DFT results

We ran PBEsol on Pt₇Ni [No. 139] (remark: not the ground state) and found that its formation energy from the elements is -0.02 eV atom⁻¹.
When Sr₅Te₄Se [No. 12] is calculated with r2SCAN, the formation energy from the elements is -2.10 eV atom⁻¹.